Crystal  Space group  System  Method  Remark  Result
missing O atom near the interface of amorphous HfO<sub>2</sub> with amorphous SiO<sub>2</sub>, atomistic model 2  -  0.3 Å into the amorphous HfO2 from interface 1, total charge 0, reaction: the O vacancy + H2 → 2 H on its cations  HSE06 hybrid DFT  one path at one site in one model; the H2 is bound to the site; may include a change elsewhere in the stack; not checked against measurements  back-reaction barrier, E<sub>b</sub>,rev 1.33 eV
the gas-phase dissociative ionization e⁻ + Pd(MeCp)(allyl) → Pd(allyl) + MeCp⁺ + 2 e⁻  -  -  B2GP-PLYP-D3(BJ)//ωB97X-D3(BJ)  not checked against measurements; a ground state's spin is unsure  thermochemical reaction threshold ΔE(0 K) 11.30 eV
InSb (F-43m) with N on 6.25% of the Sb sites (9.0×10²⁰ cm⁻³)  -  periodic array of neutral dopants, at the undoped r2SCAN+rVV10 lattice, no spin-orbit coupling  HSE06 on r2SCAN geometries  not checked against measurements  calculated E<sub>g</sub> (undoped host) 0.320 eV
aqueous reaction of HF with the Si model cluster Si(OH)<sub>3</sub>-Si(OH)<sub>3</sub> that cleaves its Si–Si bond  -  3 further explicit waters, etchant at 1 mol/L, associative path  ωB97M-V/C-PCM//B3LYP-D4  this method missed its lab check  complexation free energy at 25 °C (reactant complex minus separated reactants) 27.7 kJ/mol; Gibbs free energy change at 25 °C from the separated reactants to transition state 1 (Si-F bond-forming step) 60.9 kJ/mol; free-energy difference at 25 °C (first intermediate, an adduct, minus separated reactants) 48.7 kJ/mol; Gibbs free energy of TS2 (Si–Si bond cleavage) relative to the separated reactants at 25 °C 83.9 kJ/mol; second-intermediate free energy referenced to the free reactants (bond broken, entering group bonded to the centre, 25 °C) 43.4 kJ/mol; ΔG(TS3, 2 H transfers) vs. separated reactants at 25 °C 57.4 kJ/mol
As vacancy near the interface of pseudomorphic In<sub>0.5</sub>Al<sub>0.5</sub>As on In<sub>0.5</sub>Ga<sub>0.5</sub>As(001)  -  9.5 Å into the In0.5Ga0.5As from interface 2, at a site bonded to 2 Ga + 2 In  HSE06 hybrid DFT  one site in one model; one charge is only metastable; this method missed its lab check  ε(+3/+1) − E<sub>VBM</sub>, In<sub>0.5</sub>Ga<sub>0.5</sub>As -0.28 eV; trap level (+3/+1) below E<sub>C</sub> of In<sub>0.5</sub>Ga<sub>0.5</sub>As 0.80 eV; ε(+3/+1) − E<sub>VBM</sub>, In<sub>0.5</sub>Al<sub>0.5</sub>As -0.06 eV; trap level (+3/+1) below E<sub>C</sub> of In<sub>0.5</sub>Al<sub>0.5</sub>As 1.39 eV; ε(+2/+1) − E<sub>VBM</sub>, In<sub>0.5</sub>Ga<sub>0.5</sub>As -0.57 eV; trap level (+2/+1) below E<sub>C</sub> of In<sub>0.5</sub>Ga<sub>0.5</sub>As 1.09 eV
a-GaZnO (Ga:Zn = 2:1)  -  O atom (bonded to 2 Ga and 2 Zn; 2.77 Å from the defect) at interstitial H (charge +1; as a hydroxyl; nearest metals Zn at 2.3 Å, Ga at 2.4 Å, Ga at 2.9 Å, Zn at 3.0 Å and Ga at 3.1 Å)  r2SCAN meta-GGA  not checked against measurements; a learned potential made the glass; includes a lasting rearrangement of the glass; without the cell's charged background, about 0.2 eV higher per unit of positive charge; with the core hole its sign may differ  initial-state oxygen 1s core-electron binding energy minus its mean value in the film without defects 0.43 eV; initial-state O 1s core-level binding energy shift relative to the same atom in the defect-free structure -0.01 eV
Ge–H bond cleavage in GeH<sub>3</sub>-H by NH<sub>2</sub>O⁻ in aqueous solution  -  3 further explicit waters, etchant at 1 mol/L, direct path with no adduct  LC-ωPBE-D3(BJ)/SMD//B3LYP-D4  this method missed its lab check; no saddle was found, so a constrained structure stands in for it  free energy of TS1 (forming Ge-O, breaking Ge-H) relative to isolated reactants at 25 °C 123.4 kJ/mol
hexagonal boron nitride  -  Si-vacancy pair (Si<sub>B</sub>–V<sub>N</sub>), at the measured lattice, charge +1, spin 1/2, about C2 symmetry, nucleus: B with 2 N at 1.41 to 1.42 Å, with the most spin, mean of 2 alike  HSE06 hybrid DFT  in a test radical the isotropic part was over 25% off the all-electron value  smallest-magnitude principal value of the ¹¹B hyperfine tensor 162 MHz; principal ¹¹B hyperfine coupling constant with the second-largest absolute value 165 MHz; ¹¹B principal hyperfine component A<sub>zz</sub> (largest in magnitude) 220 MHz; core spin-polarisation contribution to the ¹¹B Fermi contact term -19.8 MHz
single oxygen vacancy near the interface between (100)-oriented orthorhombic Hf<sub>0.5</sub>Zr<sub>0.5</sub>O<sub>2</sub> and the amorphous Al<sub>2</sub>O<sub>3</sub> beneath it  -  1.0 Å into the amorphous Al2O3 from interface 2, at a site bonded to 2 Al + 1 Zr  HISS  one site in one model; the same calculation in HSE06 missed its lab check  ε(+1/0) above the valence band of orthorhombic-phase Hf<sub>0.5</sub>Zr<sub>0.5</sub>O<sub>2</sub> 4.50 eV
Ir(111)-(2×2) with 0.25 ML of O in fcc sites  -  Cl atom (in Cl4Mo; bonded to Mo, and to Ir of the surface; Cl-Mo 2.81 Å, Cl-surface Ir 2.40 Å) of reacted MoCl5 (split into Cl4Mo (on Ir and O) and Cl (on Ir)), coverage 0.98 per nm²  PBEsol ΔSCF on r2SCAN+rVV10 geometries  its lab check passed, but had no case like this; other products may be lower  Cl 2p3/2 BE (vs. E<sub>F</sub>, one-point calibration to experiment) 197.67 eV
isolated W(ads) on biaxially strained Ag(111) (ε = −3%, compressive)  -  -  RPBE  not checked against measurements  lowest hopping diffusion barrier 0.017 eV
monoclinic hafnia  P2<sub>1</sub>/c  Mg-H pair (Mg<sub>Hf</sub>–H<sub>i</sub>), net spin 1 μB at charge 0 and 0 μB at charge -1  r2SCAN meta-GGA  one charge is never the lowest (negative U); the host also self-traps holes; from an extrapolated curve; such barriers missed their lab check, and real ones can be far lower  classical hole capture barrier at charge -1 from the configuration coordinate diagram 0.21 eV; ΔE<sub>b</sub> for h⁺ capture (Marcus), initial charge state -1 0.24 eV
gaseous TaHCl2  -  name: dichlorohydridotantalum  binary-encounter-Bethe (BEB) theory on G0W0 levels//ωB97X-D3(BJ)  not checked against measurements  total ionisation cross section σ<sub>ion</sub> for 50 eV electrons 12.2 Å²; total ionisation cross section σ<sub>ion</sub> for 70 eV electrons 12.5 Å²; total ionisation cross section σ<sub>ion</sub> for 100 eV electrons 11.9 Å²; total ionisation cross section σ<sub>ion</sub> for 200 eV electrons 9.12 Å²; total ionisation cross section σ<sub>ion</sub> for 500 eV electrons 5.21 Å²; total ionisation cross section σ<sub>ion</sub> for 1000 eV electrons 3.13 Å²
LiF(100)  -  ligand transfer F* + PCl3 → Cl* + PFCl2, which hands Cl to a top Li atom (originally bonded to 5 F), 1.18 nm² cell  r2SCAN+rVV10  the saddle covers only part of the step  r(Cl-Li) at the TS, bond formed 2.32 angstrom; r(P-F) at the TS, bond formed 1.76 angstrom; phosphorus-chlorine distance in the transition-state geometry, for the bond that breaks 2.92 angstrom; F–Li separation at the saddle point (shortest of 5 bonds broken in the reaction) 2.25 angstrom; length of the longest of 5 scissile F-Li bonds in the transition-state geometry 2.87 angstrom; ω<sub>imag</sub> at the TS, lower bound on its absolute value 61 cm^-1
SiH<sub>3</sub>SiHSiH<sub>3</sub> on Si-precovered (8.9 nm⁻²), Si-terminated Mo<sub>3</sub>Si(110)  -  1.35 nm² cell  optB88-vdW//rev-vdW-DF2  the same calculation in rev-vdW-DF2 missed its lab check on clean surfaces  ΔE<sub>f</sub> [SiH<sub>4</sub>(g)/H<sub>2</sub>(g) reference] -1.02 eV
a-InZnO (In:Zn = 1:1)  -  In atom (bonded to 5 O; 2.88 Å from the defect) at an O vacancy holding one H (charge +1; as H on metal; the missing O was bonded to 3 In and 1 Zn; nearest metals Zn at 1.8 Å, In at 2.2 Å, In at 2.3 Å, In at 2.8 Å and In at 2.9 Å)  LAK on r2SCAN geometries  such values missed their lab check, which had only other elements; a learned potential made the glass  C_Q (e²qQ/h) of ¹¹⁵In 78 MHz
OsAl  Pm-3m  free-standing 0.57 nm diameter [110] nanowire, 8 atoms per repeat, as Al4Os4, 300 K, current along the wire  RPBE on rescaled r2SCAN geometries  not checked against measurements; partly reconstructed from the ideal cut  ballistic conductance G with a rigid -0.2 eV shift of the Fermi level 2.15 G₀; ballistic conductance G with a rigid -0.1 eV shift of the Fermi level 2.10 G₀; ballistic conductance G with a rigid +0.1 eV shift of the Fermi level 1.45 G₀; ballistic conductance G with a rigid +0.2 eV shift of the Fermi level 3.79 G₀
monoclinic P21/c HfO<sub>2</sub> with 6.25% cation-site Ba doping and 3.12% of O sites vacant for charge compensation  -  clamped to the polar phase's (111) plane at 0% biaxial strain, in its own lowest orientation, one quasi-random Hf30Ba2O62 cell  r2SCAN meta-GGA  not checked against measurements; the monoclinic phase is strongly distorted  one third of the trace of the static dielectric tensor at fixed strain 24.1; clamped out-of-plane static permittivity, long axis ≈55° and twofold axis ≈55° from the film normal, normal within its acute angle 20.0; ε<sub>∞</sub> (mean) 4.47; lowest principal clamped static permittivity ε^S 16.3; middle principal static relative permittivity at fixed strain 21.7; greatest principal value of the static relative permittivity tensor at zero strain change 34.3
N impurity in the Σ5 (001) twist GB of fcc Rh  -  one solute atom per 0.72 nm²  r2SCAN meta-GGA  not checked against measurements  ΔE<sub>seg</sub>,FS of an interstitial solute from bulk Rh, no solute repositioning after cleavage (negative if bound) -1.74 eV
β-gallium(III) oxide  C2/m  Mg-Sn pair (Mg<sub>Ga</sub>–Sn<sub>Ga</sub>), charge +1, spin 1/2, on the Ga site with 6 O at a mean 2.00 Å and the Ga site with 6 O at a mean 2.00 Å, about C1 symmetry, nucleus: Ga with 6 O at 1.93 to 2.09 Å, 2.09 Å from the atom with the most spin  PBEsol on HSE06 geometries  the isotropic part lacks core polarization  Fermi contact term for ⁶⁹Ga -39.9 MHz; dipolar hyperfine coupling T(⁶⁹Ga) (A∥ = A<sub>iso</sub> + 2T) -0.39 MHz
ordered In<sub>0.5</sub>Al<sub>0.5</sub>P  P-4m2  Pd atom occupying an In lattice site (Pd<sub>In</sub>), in the growth that favours it most, with chemical potentials relative to the elements of -0.79 eV for Pd and -0.4 eV for In  r2SCAN with HSE06 band edges  not checked against measurements  formation energy at the VBM for charge state +2 2.00 eV; formation energy at the VBM for charge state +1 1.94 eV; formation energy at the VBM for charge state 0 2.37 eV; formation energy at the VBM for charge state -1 3.35 eV; formation energy at the VBM for charge state -2 4.96 eV; defect formation energy at mid-gap 2.22 eV
clean Al(111) surface  -  band of the antisymmetric deformation of CH3 bonded to Al (mixed with the antisymmetric deformation of CH3 bonded to Si; 2 modes per cell) at the reacting site after the step SiMe3* → SiMe2* + Me* (earlier: SiMe3(NMe2) dissociates at its bond to NMe2), 1.1 nm² cell  r2SCAN+rVV10  such values missed their lab check in r2SCAN+rVV10; the product may have lower forms  intensity-weighted band centre (harmonic) 1430 cm^-1; harmonic vibrational frequency upon H-to-D isotopic substitution 1035 cm^-1
Ti5Si3  P63/mcm  In migration by the vacancy mechanism, on Ti's site, paired with a vacancy of Ti, rich limits set by the pure elements or spontaneous vacancies, ignoring other compounds  optB86b-vdW on r2SCAN geometries  the same calculation in r2SCAN missed its lab check; an upper bound; diffusion in real samples may be far faster  activation energy for diffusion including vacancy formation in the titanium-rich limit 5.17 eV; activation energy for diffusion including vacancy formation in the silicon-rich limit 3.93 eV
a-InGaO (In:Ga = 2:1)  -  In atom (bonded to 5 O at 2.07 to 2.23 Å), defect-free, quenched sample 5  LAK on r2SCAN geometries  such values missed their lab check, which had only other elements; a learned potential made the glass; the sign means little, as η is near 1  C_Q (e²qQ/h) of ¹¹⁵In -193 MHz
monoclinic zirconium dioxide  P2<sub>1</sub>/c  Hf-Ti pair (Hf<sub>Zr</sub>–Ti<sub>Zr</sub>), charge -2, spin 1, about C1 symmetry, nucleus: O with 3 Zr at 2.11 to 2.20 Å and 1 Ti at 2.26 Å, 2.26 Å from the atom with the most spin  r2SCAN on HSE06 geometries  -  e²qQ/h for ¹⁷O -0.50 MHz; net unpaired spin inside the atomic Voronoi polyhedron 0.037 electrons
Ge-substituted Hf<sub>0.75</sub>Zr<sub>0.25</sub>O<sub>2</sub> (monoclinic, P21/c) with a Ge cation fraction of 6.25%  -  stress-free, one quasi-random Hf23Zr7Ge2O64 cell  r2SCAN+rVV10  -  effective coordination number of germanium 5.6; d<sub>mean</sub>(Ge), bond length 1.924 angstrom; effective coordination number of hafnium 6.5; d<sub>mean</sub>(Hf), bond length 2.119 angstrom; effective coordination number of zirconium 6.6; d<sub>mean</sub>(Zr), bond length 2.128 angstrom
Ni2Si  Pnma  randomly placed Ni atoms on Si sites, 12.0 per 100 lattice sites, or 36% of the Si sites, begun with parallel moments  DFT (PBEsol)  a cell changed shape, which a film might not allow  average magnitude of the atomic magnetic moments 0.01 μ_B; maximum absolute atomic magnetic moment 0.13 μ_B
α-cristobalite SiO2(101) with 4.9 single silanols per nm²  -  band of the bend of OH bonded to Si (mixed with the Si-O stretch of OH bonded to Si; motion of the slab's own bonds; one mode per cell) at the reacting site after the step O-MoOCl3* + H2S → O-MoOCl2(SH)* + HCl (earlier: MoOCl4 binds at O-H and loses Cl as HCl), 1.6 nm² cell  r2SCAN+rVV10  such values missed their lab check in r2SCAN+rVV10; the product may have lower forms; less sure, as it couples to atoms that were held  harmonic wavenumber 882 cm^-1
the reaction Ru(tmm)(CO)3* → Ru(CH2C(CH)CH2)(CO)3* + H* on Ru(10-15) precovered with 8.9 CO per nm²  -  1.69 nm² cell, tmm: trimethylenemethane  harmonic transition-state theory on RPBE//rev-vdW-DF2  may be too fast, as any rise to the separated fragments isn't counted  log10 γ (reaction probability per gas-phase collision with the surface, no blocking by the layer, 300 °C) -31.2
wurtzite AlN  P63mc  B on Al's site next to S on N's site, charge 0, spin 1/2, about Cs symmetry, nucleus: S with 3 Al at 2.18 to 2.21 Å, part of the defect, 2.52 Å from the atom with the most spin  DD-PBE0 on HSE06 geometries  this charge is never the stable one; the isotropic part lacks core polarization  ³³S Fermi contact hyperfine coupling 0.70 MHz; ³³S anisotropic hf interaction constant b (A<sub>parallel</sub> = a<sub>iso</sub> + 2b) 0.23 MHz
amorphous Al2SiO5  -  one Ne atom, at one cell's lowest site, centred 2.59 Å from the nearest atom of the undisturbed glass, closest contact Ne to O 2.64 Å  rev-vdW-DF2 on r2SCAN+rVV10 geometries  not checked against measurements; a learned potential made the glass  solution energy (relative to the free gas, negative if bound) 0.07 eV
Al(Me-amd)(CH<sub>3</sub>)<sub>2</sub> on RuAl(110), mixed Al/Ru termination  -  Me-amd: N,N'-dimethylacetamidinate  rev-vdW-DF2  this method missed its lab check on binding energies; some starts fell apart, so it may be short-lived  Gibbs adsorption energy within the harmonic approximation at 200 °C and 10 Pa -0.41 eV; Gibbs adsorption energy within the harmonic approximation at 300 °C and 10 Pa -0.07 eV; Gibbs adsorption energy within the harmonic approximation at 400 °C and 10 Pa 0.28 eV